DFT results

Q: What does HISS give for oxygen interstitial near the heterointerface of an amorphous ZrO2 film on amorphous SiO2 (0.6 Å into the amorphous ZrO2 from interface 1, bonded to 2 O at charge +2, bonded to 2 Si + 1 Zr at charge -2) (remark: one site in one model; a metastable level in HSE06; the defect moves or rebonds away from this site; the same calculation in HSE06 missed its lab check)?
A: The transition level above valence band of amorphous ZrO2 (+1/0) is 2.09 eV.

Q: What does TASK give for oxygen interstitial near the heterointerface of an amorphous ZrO2 film on amorphous Al2O3 (5.3 Å into the amorphous ZrO2 from interface 1, bonded to 3 Zr at charge +2, bonded to 3 Zr at charge -2) (remark: one site in one model; a metastable level in HSE06; the glass itself may hold the carrier; its depth differs with its charge; the same calculation in HSE06 missed its lab check)?
A: The transition level above valence band of amorphous ZrO2 (+1/0) is 0.09 eV.